Calculated properties

Calculations on the orthorhombic SrBi2Ta2O9(100)/tetragonal InGaP2(001) [zincblende (100)] interface with r2SCAN+rVV10 yield an ideal work of separation (W_sep) of 1.27 J m-2, a minimum distance across the interface d_min of 1.93 Å and an interface dipole (ID) of 0.63 eV.
Calculations on F-43m GaSb(100) on Fm-3m CaS(100) with r2SCAN+rVV10 yield an ideal work of separation (W_sep) of 0.44 J m-2, a minimum distance across the interface d_min of 2.47 Å and an interface dipole (ID) of 1.46 eV.
Calculations on the orthorhombic Cu3Sn(100)/bcc Ta(110) interface with r2SCAN+rVV10 yield an ideal work of separation (W_sep) of 3.56 J m-2, a minimum distance across the interface d_min of 2.58 Å and a ΔΦ (film relative to the substrate) of -0.26 eV.
Calculations on the rhombohedral HgIn(11-20)/trigonal CaI2(0001) interface with r2SCAN+rVV10 (remark: this method failed a lab check: work of separation) yield an ideal work of separation (W_sep) of 0.22 J m-2.